Task: estimate the DFT (PBEsol) result for tetragonal PbTiO$_{3}$ (-3.6% uniaxial strain along [100], other dimensions held).
Answer: E$_{strain}$ 13.82 meV/atom and uniaxial normal stress (compression negative) -9.926 GPa

Q: What does DFT (r2SCAN) give for In$_{4}$Ga$_{3}$P$_{3}$As$_{4}$ in No. 160?
A: The V/N is 24.9 Å³/atom.

Task: estimate the PET-OMAD-S (machine-learned potential) result for Ti2TaAu in Ama2.
Answer: lowest optical phonon frequency at Γ (imaginary shown as negative) 92.13 cm^-1

Q: What does HSE06+BSE give for NaBaCaAgBr$_{6}$ in No. 146?
A: The binding energy E$_{b}$ of the lowest-energy direct exciton is 0.865 eV, the spectral position of the lowest-energy bright exciton is 3.646 eV and the refractive index at 589 nm including excitonic effects is 1.964.